Computed values

r2SCAN+rVV10 run on lanthanum lutetium oxide (LaLuO3) (P6_3/mmc) (remark: doubtful) finished: hole eff. mass (directional harmonic avg.) = 2.711 m_e
TASK run on BaCa2Pb3S6 (C2/m) finished: hole eff. mass (directional harmonic avg.) = 0.416 m_e
r²SCAN run on ordered Rb0.5Cs0.5IO3 (Pm) finished: hole eff. mass (directional harmonic avg.) = 0.861 m_e, Voigt–Reuss–Hill shear modulus = 15.29 GPa, Hill Young's modulus EH = 37.98 GPa, νH = 0.241, longitudinal sound velocity vl (polycrystalline) = 3.060 km s⁻¹
r²SCAN run on Pb2Ge2SeSTe2 (Pm) (remark: doubtful) finished: hole eff. mass (directional harmonic avg.) = 0.370 m_e
PBEsol run on barium gold arsenide (Ba2AuAs) (R3m) (remark: doubtful) finished: hole eff. mass (directional harmonic avg.) = 1.470 m_e
HLE17 run on sodium beryllium arsenide (NaBeAs) (P-6m2) finished: hole eff. mass (directional harmonic avg.) = 0.645 m_e
LDA run on Li2SiO3 (Cc) (remark: doubtful) finished: hole eff. mass (directional harmonic avg.) = 6.987 m_e
HLE17 run on ordered In0.4Ga0.4Al0.2P (I-4m2) finished: hole eff. mass (directional harmonic avg.) = 0.272 m_e
rVV10 run on ordered Hf0.5Ti0.5NBr (P2/m) finished: hole eff. mass (directional harmonic avg.) = 0.974 m_e, Voigt–Reuss–Hill shear modulus = 22.48 GPa, Hill Young's modulus EH = 59.51 GPa, Γ-point frequency of the computational cell's topmost phonon branch = 677.3 cm-1, energy relative to the composition-weighted average of TiNBr and HfNBr in their R-3m forms = 14.09 meV/atom, νH = 0.324
BEEF-vdW run on K2Na3H5 (C2/m) finished: hole eff. mass (directional harmonic avg.) = 2.394 m_e
TM run on lithium lead fluoride (Li2PbF6) (P-31m) (remark: doubtful) finished: hole eff. mass (directional harmonic avg.) = 5.453 m_e
HSE06 run on KGeO6I (P312) (remark: doubtful) finished: hole eff. mass (directional harmonic avg.) = 4.607 m_e
r²SCAN run on Rb2Ca2SbBi (P4mm) (remark: doubtful) finished: hole eff. mass (directional harmonic avg.) = 2.632 m_e
LMBJ run on ordered AlAs0.25P0.75 (Pmm2) finished: hole eff. mass (directional harmonic avg.) = 0.522 m_e
LDA run on Na2SiSeO6 (R3) (remark: doubtful) finished: hole eff. mass (directional harmonic avg.) = 6.711 m_e
revTPSS run on ScNa2SbTe4 (P2/m) finished: hole eff. mass (directional harmonic avg.) = 0.274 m_e
r²SCAN run on Ga5In3P8 (P3m1) finished: hole eff. mass (directional harmonic avg.) = 0.309 m_e
GLLB-SC run on BeZnSeTe (P3m1) finished: hole eff. mass (directional harmonic avg.) = 0.362 m_e
r2SCAN-L run on lanthanum molybdenum nitride (LaMoN3) (Pmc2_1) finished: hole eff. mass (directional harmonic avg.) = 0.978 m_e
PBEsol run on Na2CaSiSTe3 (Cm) finished: hole eff. mass (directional harmonic avg.) = 0.505 m_e, Voigt–Reuss–Hill shear modulus = 7.68 GPa, Hill Young's modulus EH = 20.89 GPa, νH = 0.359, longitudinal sound velocity vl (polycrystalline) = 2.957 km s⁻¹
AK13 run on In4AlAs5 (I-4) finished: hole eff. mass (directional harmonic avg.) = 0.180 m_e
r²SCAN run on gold rhodium sulfide (AuRhS2) (R-3m) finished: hole eff. mass (directional harmonic avg.) = 0.815 m_e
HSE06 run on CaGeSeO6 (P312) (remark: doubtful) finished: hole eff. mass (directional harmonic avg.) = 5.155 m_e
r²SCAN run on CdBiS2I (C2/m) (remark: doubtful) finished: hole eff. mass (directional harmonic avg.) = 0.579 m_e